Calculated properties

Calculations on Bi2MnFeO6 [P4/mmm] with PW91 yield an electronic density of states near the Fermi level (within about 0.2 eV) of 0.395 states/eV per atom, a spin polarization P close to the Fermi level of -43.62 % and a largest on-site spin moment of 3.285 μB. Calculations on tetragonal ScInRb₂Se₄ [I4̄2m] with DFT (PBEsol) (remark: without LO-TO splitting) yield an ω_max(Γ) of 269 cm⁻¹. Calculations on Ni2BiSb [P-6m2] with DFT (PBE) yield a heat of formation of -0.13 eV atom⁻¹. With DFT (PBEsol), we obtain for TiSiC2 [P3m1] a lattice parameter a of 3.246 angstrom, a c-axis length of 5.053 angstrom, a D_calc of 3.600 g cm⁻³, a mean nearest-neighbour (NN) spacing of 1.915 angstrom, a smallest first-neighbour distance of carbon of 1.883 angstrom and a maximum distance from C to its first-shell neighbors of 2.112 angstrom.